[DFT (PBEsol)] GdAgSi (P-62m): unit cell dimension a = 6.982 angstrom, c-axis length = 4.191 angstrom, theoretical density = 8.256 g/cm3, mean NN distance = 2.763 angstrom, smallest interatomic separation = 2.675 angstrom
[PBEsol+DMFT] AuCoF6 (P-1): largest screened d-shell local moment in the paramagnetic phase = 3.777 Bohr magnetons, maximum instantaneous local moment of a d shell = 3.805 Bohr magnetons